DFT results

CrVO4-type InPO4, native In interstitial / HSE06 / transition level above valence band (+3/+1) 3.09 eV / transition level below conduction band (+3/+1) 1.37 eV
orthorhombic SrSnO3 [Pnma, #62], F substitutional on O, 4c site (0.49, 0.25, 0.57), most favorable growth conditions for this defect / r2SCAN with HSE06 band edges (remark: further charges may be stable) / formation energy with Fermi level in mid gap -0.37 eV
Ni5O8 [C2/m], (100) surface, ending in Ni over 4 O, from the bulk band edges / HSE06 / ionization potential 6.67 eV
PtCu4 [I4/m, #87], (101) surface, terminated by Cu over Cu and Pt / r2SCAN / tensile surface stress averaged over directions 1.0 N/m
K3VO3S [P2_1/m, #11], small electron polaron / r2SCAN / trapping energy 0.75 eV / level below conduction band 1.65 eV / distortion energy 0.90 eV / hopping barrier 0.30 eV
Ba2RhPdIn6 [Immm, #71], (010) surface, terminated by 2 In over Ba2RhPdIn2 / r2SCAN / tensile surface stress averaged over directions 0.9 N/m
Cu2CdGeSe2S2 [C2, #5], Sb substitutional on Ge / r2SCAN with HSE06 band edges / zero phonon line (hole capture at charge 0) 0.79 eV / relaxation energy (hole capture at charge 0) 0.22 eV / mean phonon energy (hole capture at charge 0) 22 meV / lower bound on the Huang Rhys factor (hole capture at charge 0) 10.0 / classical barrier to nonradiative capture (hole capture at charge 0) 0.36 eV / emission peak if radiative (hole capture at charge 0) 0.57 eV
Mg2Cd2TeSe3 [C2, #5], In substitutional on Cd, at the allowed chemical potentials that minimize its formation energy / r2SCAN+rVV10 with HSE06 band edges (remark: further charges may be stable) / formation energy with Fermi level in mid gap -0.13 eV
beta-NaFeO2-type MgSiN2, (100) surface, terminated by N over MgSi, N and N, from the bulk band edges / r2SCAN / electron affinity 0.92 eV
Ta2PdSe6 [C2/m, #12], (20-1) surface, terminated by Se over 2 Se / r2SCAN+rVV10 / work function 5.25 eV
Zn2Si2AsP3 [C2, #5], (100) surface, terminated by half a plane of P over ZnSi / r2SCAN / outer atoms move out from slab middle (P) 0.07 Å
Cs3Pr2PmS6 [C2/m, #12], Pr-on-Pm antisite defect / r2SCAN+rVV10 with HSE06 band edges (remark: 4f levels left out) / transition level above valence band (+1/0) 0.05 eV / transition level below conduction band (+1/0) 2.96 eV
quartz (SiO2) [P3_221, #154], Zr-C pair (Zr_Si–C_Si) / HSE06 (remark: C_Si–Zr_Si(-2) has rearranged away from the named sites; the host may rearrange around C_Si–Zr_Si(-2)) / net spin moment (charge -2) 0 μB
Y2AuIn [P4/mmm], (100) surface, ending in AuIn over 2 Y / r2SCAN / work function 4.39 eV
Co2FeGa [Fm-3m, #225], neutral vacant Co site, Co-rich / r2SCAN / unrelaxed formation energy 1.43 eV / change of net moment 0.2 μB
NaPbB5O9 [P21/c], Tl on Pb's site, in the growth that favours it most / r2SCAN with HSE06 band edges / formation energy with Fermi level at valence band top (charge +1) -0.53 eV / formation energy with Fermi level at valence band top (charge 0) 1.18 eV / formation energy with Fermi level at valence band top (charge -1) 3.13 eV